Simulation summary

Compound	Space group	Theory	Shear modulus [GPa]	Young's modulus [GPa]
CsLi2TlTiO4	P-1, No. 2	r2SCAN+rVV10	18	46
KHf5Ta3Sb4S24	P312, No. 149	DFT (r2SCAN)	12	29
TiTaGeSi3	C2	DFT (r2SCAN)	126	300
Hf4MoC5	C2/m, No. 12	DFT (r2SCAN)	200	479
BiW2Se2S2BrCl2	P1, No. 1	DFT (r2SCAN)	12	30
TaWCN	Pmm2, No. 25	DFT (r2SCAN)	277	669
Fe16SnSi15O48	P1, No. 1	r2SCAN+U	47	120
HfTi3O8	C222, No. 21	r2SCAN+rVV10	54	150
MgCd2Te3	Cc, No. 9	r2SCAN+rVV10	13	36
Zr3Ga2Ge3Te	Pmmn, No. 59	DFT (r2SCAN)	62	151
KHf2Ti3C4O2	P-3m1	DFT (r2SCAN)	133	322
Cs2Sb2TeS3	P-1, No. 2	r2SCAN+rVV10	6	16
Pd6InBBi	F-43m, No. 216	DFT-PBEsol	25	70
Sr4LaBiSe4	I4/m	DFT (r2SCAN)	29	72
Ac2Si2Se7	P2_1/c, No. 14	DFT (r2SCAN)	14	37
Tm2GeO5	Pnma, No. 62	DFT (r2SCAN)	86	220
CsBaTaO4	P4/nmm	r2SCAN+rVV10	49	123
Y4GaTe3	P2/c, No. 13	DFT (r2SCAN)	36	90
Ti4Co9Al3	P4/mmm	DFT (r2SCAN)	108	268
(As4SeS2)(As4S3)2	P-1, No. 2	r2SCAN+D4	6	14
NaBa2Sr2SiS4	P-4, No. 81	DFT (r2SCAN)	23	58
Ti3Cu2O	P4_132, No. 213	DFT (r2SCAN)	91	229
CoPtH	P4/mmm, No. 123	DFT (r2SCAN)	83	220
Ir3Pt2Bi2Sb4	P-3m1, No. 164	r2SCAN+D4	41	109